Y2Pd2Cu3 (C2/m) | PET-OMat-S (machine-learned potential) | formation energy -0.52 eV atom⁻¹